polar orthorhombic Hf0.5Zr0.5O2 (space group 29) with cation-site Sb at 6.25% and compensating O vacancies on 1.56% of the O sublattice, stress-free, single Hf15Zr15Sb2O63 special quasirandom structure, collective polarization reversal through the nonpolar tetragonal intermediate by r2SCAN (remark: the same calculation in r2SCAN+rVV10 missed its lab check; the tetragonal structure is distorted; real films switch at far lower fields) -> forward intrinsic coercive field (maximum-slope estimate from the switching path) 19.5 MV/cm, backward-switching intrinsic E_c, from the steepest gradient of the energy–polarization path 6.7 MV/cm
bare TiN(100), reaction Mo(PhEt)2 → Mo(PhEt)* + PhEt* (Mo(PhEt)2 = bis(ethylbenzene)molybdenum) at a full inhibitor layer of pyridine (bound by pyridine → C5H4N* + ½ H2; 4.5 per nm²), less one molecule per cell,, 1.78 nm² cell by r2SCAN+rVV10 (remark: not checked against measurements; from a constrained structure, not a true saddle) -> ΔE‡ (from the adsorbed state) 5.28 eV
180° domain wall on the (11-20) plane in wurtzite Al0.250Ga0.750N, armchair domain wall, single random-alloy snapshot (240 sites) by r2SCAN+rVV10 -> d_mean(Al) inside a domain 1.892 Å, d_mean(Ga) inside a domain 1.943 Å, mean bond distance around Al atoms at the domain wall 1.885 Å, mean bond distance around Ga atoms at the domain wall 1.938 Å
nickel monoaluminide (Pm-3m), free-standing (100) nanofilm (thickness 0.72 nm), 5 atomic layers, Al-terminated on both sides, ordered Cl adlayer of 6.1 atoms/nm² on the top surface by RPBE on rescaled r2SCAN geometries -> density of states at the Fermi energy per conductor atom 0.463 states/(eV atom)